[transition-state theory on optB88-vdW//r2SCAN+rVV10] methylated amorphous SiO2 (a model of SiOCH), with 2.8 Si-CH3 and 1.4 OH per nm², reaction O-[C3H9Si]* + Ta(NMe2)5 → O-Ta(NMe2)4* + [C3H9Si]NMe2 (Ta(NMe2)5 = pentakis(dimethylamido)tantalum) at a full inhibitor layer of (dimethylamino)trimethylsilane (bound by SiMe3(NMe2) + H* → SiC3H9* + C2H7N; 0.7 per nm²), 1.45 nm² cell, gas at 10 Pa (remark: not checked against measurements; a higher saddle may lie on the way; from a constrained structure, not a true saddle; one patch of a glass that a learned potential made; the separated products may be too high; the slab may have a lower form; with estimated vibrations): common logarithm of the net per-site reaction rate in s⁻¹ at 150 °C, competition from other reactions ignored = -21.5, common logarithm of the net per-site reaction rate in s⁻¹ at 250 °C, competition from other reactions ignored = -17.8, common logarithm of the net per-site reaction rate in s⁻¹ at 350 °C, competition from other reactions ignored = -15.2
[transition-state theory on HSE06-D3(BJ)//r2SCAN+rVV10] non-crystalline Si3N4 with 4.3 surface NH2 and 4.3 surface NH per square nanometer, reaction Ru(tmm)(CO)3 → Ru(tmm)(CO)2* + CO (Ru(tmm)(CO)3 = tricarbonyl(trimethylenemethane)ruthenium) at a full inhibitor layer of benzotriazole (bound by benzotriazole + NH2* → C6H4N3* + NH3; 3.4 per nm²), less one molecule per cell,, surface cell area 1.16 nm², p = 10 Pa (remark: not checked against measurements; an unconfirmed saddle; its edge-sharing tetrahedra may be unusually reactive; one patch of a glass that a learned potential made; the slab has a lower form; with estimated vibrations): common logarithm of the net per-site reaction rate in s⁻¹ at 150 °C, competition from other reactions ignored = -15.6, common logarithm of the net per-site reaction rate in s⁻¹ at 250 °C, competition from other reactions ignored = -12.7, common logarithm of the net per-site reaction rate in s⁻¹ at 350 °C, competition from other reactions ignored = -10.6